Within PBE, Sc2H3P3O9 (P63/m, No. 176) (remark: doubtful) is found to have a hole mass (harmonic mean over directions) of 7.364 m_e.